First-principles data

Q: What does r2SCAN+rVV10 shifted to the HSE06 gap give for Ba2GeSb2 [P21/c]?
A: The n (λ = 589 nm, E at 31° to a) is 3.66, the principal refractive index at 589 nm (axis inclined 15° to c) is 3.82 and the RI at 589 nm (along b) is 3.40.

Task: estimate the r2SCAN shifted to the HSE06 gap result for Pb3O5 [Cmce].
Answer: index of refraction along a at a wavelength of 589 nm 2.86, RI at 589 nm (along b) 2.77 and refractive index along the c axis at 589 nm 2.84

Q: What does r2SCAN+U shifted to the HSE06 gap give for Ni1 O2 Rb2 [I4/mmm]?
A: The refractive index at 589 nm (E ⊥ c) is 1.64 and the refractive index along the c axis at 589 nm is 1.95.

Q: What does r2SCAN+rVV10 shifted to the HSE06 gap give for N1 P2 Pt1 Sr6 [P2₁/c]?
A: The refractive index at 589 nm for light polarized almost perpendicular to the bc plane is 3.54, the RI at 589 nm (along b) is 3.62 and the principal refractive index at 589 nm (axis inclined 5° to c) is 4.21.